{"compound": "PbSnTe2", "space_group": "#51", "method": "DFT-r2SCAN", "density of electronic states g(E) within roughly 0.4 eV on either side of the Fermi level [states/eV per atom]": 0.152}
{"compound": "Pt9CuZn2", "space_group": "P4/mmm", "method": "DFT-HSE06", "density of electronic states g(E) within roughly 0.4 eV on either side of the Fermi level [states/eV per atom]": 0.605}
{"compound": "CrRh3", "space_group": "#221", "system": "point defect Pt_Rh, doped with 16.7% platinum", "method": "WC", "density of electronic states g(E) within roughly 0.4 eV on either side of the Fermi level [states/eV per atom]": 1.057, "spin polarization near EF [%]": 37.50, "total spin magnetic moment of the cell [Bohr magnetons]": 2.88, "maximum atom-resolved spin moment [Bohr magnetons]": 1.978}
{"compound": "Hf3VZn8", "space_group": "#8", "system": "point defect Al_Zn (site 2 of 4), 1 of 24 replaced", "method": "DFT-r2SCAN", "density of electronic states g(E) within roughly 0.4 eV on either side of the Fermi level [states/eV per atom]": 0.472, "spin polarization near EF [%]": -7.54, "total spin magnetic moment of the cell [Bohr magnetons]": 4.453, "maximum atom-resolved spin moment [Bohr magnetons]": 2.652}
{"compound": "LaAl2Si2", "space_group": "#164", "system": "point defect Al_i^0, supercell of 45 atoms", "method": "r2SCAN+SOC", "density of electronic states g(E) within roughly 0.4 eV on either side of the Fermi level [states/eV per atom]": 0.326}
{"compound": "Nb3Cr3C", "space_group": "Fd-3m", "system": "V substituting for Cr (6-fold site), 1 in 12", "method": "DFT-HSE06", "remark": "doubtful: the average over energy may be far from the value at the Fermi level itself, and can even change the other way", "density of electronic states g(E) within roughly 0.4 eV on either side of the Fermi level [states/eV per atom]": 0.375}
{"compound": "Ni2AuIn2", "space_group": "P3m1", "method": "OFR2", "density of electronic states g(E) within roughly 0.4 eV on either side of the Fermi level [states/eV per atom]": 0.571}
{"compound": "GaGeSb", "space_group": "#164", "method": "HSE12", "density of electronic states g(E) within roughly 0.4 eV on either side of the Fermi level [states/eV per atom]": 0.044}
{"compound": "Ge5Si2C", "space_group": "#35", "method": "DFT-PBEsol", "remark": "doubtful", "density of electronic states g(E) within roughly 0.4 eV on either side of the Fermi level [states/eV per atom]": 0.116}
{"compound": "Pt4Pd3Al", "space_group": "#12", "system": "point defect Cd_Al, 1 of 4 replaced", "method": "optB88-vdW", "density of electronic states g(E) within roughly 0.4 eV on either side of the Fermi level [states/eV per atom]": 1.015}
{"compound": "Ta4SeS7", "space_group": "#6", "method": "mTASK", "remark": "doubtful: the cells may differ in a second way, such as a distortion that only some of them made, so their differences needn't come from the stated change", "density of electronic states g(E) within roughly 0.4 eV on either side of the Fermi level [states/eV per atom]": 0.439}
{"compound": "Y2Hf3Zn2", "space_group": "R3m", "system": "In substituting for Zn (next to 4 Hf, 4 Y and 3 Zn), 1 in 8", "method": "optB88-vdW", "density of electronic states g(E) within roughly 0.4 eV on either side of the Fermi level [states/eV per atom]": 0.748}